Computed values

At the r²SCAN level, NbNiPt (Pma2) shows a calculated energy band gap of 0.00 eV. According to MS-B86bl, Cr$_2$OTeBr$_2$ (Pmmn) (at a pressure of 1 GPa) has a N(E) within ~0.4 eV of E$_F$ of 0.390 states/eV per atom, a spin polarization P close to the Fermi level of 81.74 % and a largest on-site spin moment of 3.455 Bohr magnetons. At the HSE06 level, Fe6PtNi2 (P-3m1) shows a formation energy per atom of -0.12 eV atom⁻¹. According to MEAM (force field), Mn$_2$Fe$_5$Ni (Imm2) has a frequency of the lowest Γ-point optical mode (negative values denote imaginary frequencies) of 77.49 cm⁻¹. According to PBEsol, Mg$_2$NiO$_4$ (Cmmm) (with the lattice vectors of Mg$_2$PdO$_4$) (remark: doubtful) has an average electron effective mass of 1.23 mₑ. According to HSE06, Mg3RuPd2InGe2 (Amm2) has a calculated energy band gap of 0.00 eV. At the rMS-RPBEl level, Au$_2$In$_2$Sb (P-3m1) shows a formation energy per atom of -0.15 eV atom⁻¹. At the PBEsol level, MgZn3W4Se16 (C2) shows a formation energy per atom of -0.25 eV atom⁻¹. According to LDA, Co$_6$TiSi$_4$ (P-6m2) (at a pressure of 4 GPa) has a calculated energy band gap of 0.00 eV. At the PET-MAD-S 1.6 (machine-learned potential) level, InGaAlSb$_3$ (I4mm) (remark: without LO-TO splitting) shows a maximum zone-center phonon frequency (no LO-TO splitting) of 267 cm⁻¹. According to HSE06, MgZn6S6Se (R3m) (at 1 GPa) has a relative change in volume ΔV/V$_0$ of -1.347 %. At the PET-OMat-S (machine-learned potential) level, dibarium ferrite (P4/mmm) (remark: not the ground state) shows a mean atomic volume of 15.0 Å3/atom. According to PBEsol, Zn$_2$MoO$_4$ (C2/c) has a direction-averaged hole mass m$_h$ (harmonic mean) of 0.309 mₑ. According to r²SCAN, FeRh$_2$S$_4$ (P-1) (+2% strain along the [001] axis, no transverse cell relaxation) has a largest on-site spin moment of 3.334 Bohr magnetons, a total energy per atom referenced to zero strain of 3.564 meV atom⁻¹ and an applied uniaxial stress (σ > 0 for tension) of 3.448 GPa. At the PET-OMAD-S (machine-learned potential) level, PtPdSi (P4/nmm) shows a formation energy per atom of -0.70 eV atom⁻¹. At the SG4 level, C$_{16}$H$_4$Cl$_4$N$_4$ (P-1) (at a pressure of 2 GPa) shows an average electron effective mass of 2.16 mₑ.